Simulation summary

rutile tin dioxide [P4$_{2}$/mnm], indium incorporated on the tin sublattice by r²SCAN with HSE06 band edges + a polaron self-interaction correction (remark: the host's gap may be too narrow; this method missed its lab check) → transition level ε(-1/0) measured from the VBM 0.85 eV, transition level ε(-1/0) measured down from the CBM 2.00 eV
MgO [Fm-3m], Rh on Mg's site by DD-RSH-CAM (remark: less sure for a partly filled d or f shell; the carriers may be the host's own; a charge may not be stable; the host's gap may be too wide) → transition level ε(+2/+3) measured from the VBM 0.49 eV, transition level ε(+2/+3) measured down from the CBM 8.04 eV
2H-WS2 [P63/mmc], Cr on W's site by G0W0@r²SCAN + r²SCAN+rVV10 relaxation energies (remark: less sure for a partly filled d or f shell; not converged with the cell's size; not checked against measurements) → transition level ε(-1/0) measured from the VBM 1.28 eV
2H-MoS2 [P63/mmc], Y on Mo's site by r²SCAN+rVV10 with HSE06 band edges (remark: a charge may not be stable; less sure for a partly filled d or f shell; this method missed its lab check) → transition level ε(-3/-2) measured from the VBM 1.43 eV, transition level ε(-3/-2) measured down from the CBM 0.05 eV
monoclinic HfO2 [P21/c], Te on O's site, on the O site with 3 Hf neighbours at a mean 2.08 Å, net spin 1 μB at charge +3 and 0 μB at charge +2, in a metastable form at charge +3 by HISS (remark: it has rearranged away from the named sites; one charge is never the lowest (negative U); this method missed its lab check) → transition level ε(+2/+3) measured from the VBM 2.36 eV, transition level ε(+2/+3) measured down from the CBM 4.22 eV
O2 on Se's site in free-standing monolayer PdSe2 (pentagonal) by r²SCAN+rVV10 (remark: such values missed their lab check) → transition level ε(-1/0) measured from the VBM 1.79 eV, transition level ε(-1/0) measured down from the CBM -0.18 eV, defect level ε(0/-1) with respect to the vacuum level -3.83 eV
alpha-quartz germania [P3$_{1}$21], arsenic incorporated on the germanium sublattice by r²SCAN with HSE06 band edges (remark: the host's gap may be too narrow; this method missed its lab check) → transition level ε(-1/+1) measured from the VBM 4.17 eV, transition level ε(-1/+1) measured down from the CBM 1.31 eV
wurtzite CdS [P63mc], interstitial C by r²SCAN+rVV10 with HSE06 band edges (remark: a lower state may be missing; an unsure finite-size correction; a charge may not be stable) → transition level ε(+2/+3) measured from the VBM 0.48 eV, transition level ε(+2/+3) measured down from the CBM 1.75 eV
wurtzite aluminum nitride, silicon incorporated on the aluminum sublattice paired with an aluminum monovacancy, in its lowest form at each charge by r2SCAN (remark: not checked against measurements) → transition level ε(-2/-1) measured from the VBM 2.00 eV, pressure derivative of the (-1/-2) level position above the valence-band maximum 6 meV/GPa, d(E$_{C}$ − E$_{T}$)/dp, -1/-2 level 36 meV/GPa
vanadium on B's site in free-standing monolayer h-BN by r²SCAN+rVV10+SOC (remark: such values missed their lab check) → transition level ε(0/+1) measured from the VBM 0.73 eV, defect level ε(+1/0) with respect to the vacuum level -5.31 eV, transition level ε(-1/0) measured from the VBM 3.74 eV, defect level ε(0/-1) with respect to the vacuum level -2.30 eV
diamond-cubic Ge [Fd-3m], Se on Ge's site, net spin 0 μB at charge +2 and 1 μB at charge +1 by HISS (remark: this method missed its lab check) → transition level ε(+1/+2) measured from the VBM 0.51 eV, transition level ε(+1/+2) measured down from the CBM 0.55 eV; vs measured: Ge (Fd-3m): defect level above the valence band 0.22 eV (single crystal, for Se, Se+ level, double donor, Hall effect), defect level below the conduction band 512 meV (for Se, double donor, singly ionised state D+ (+/++), substitutional)
C-for-Se substitution in a freestanding monolayer of InSe by rev-vdW-DF2 (remark: such values missed their lab check) → transition level ε(0/+1) measured from the VBM -0.10 eV, transition level ε(0/+1) measured down from the CBM 1.56 eV, defect level ε(+1/0) with respect to the vacuum level -6.26 eV, transition level ε(-1/0) measured from the VBM 1.35 eV, transition level ε(-1/0) measured down from the CBM 0.11 eV, defect level ε(0/-1) with respect to the vacuum level -4.81 eV